Within PBEsol, V₃O (201) (space group C2/m, #12) is found to have a vacuum work function of 3.99 eV.
Within r2SCAN, Mg₄NiO₅ (space group Fdd2, #43) is found to have an E_f of -2.54 eV/atom.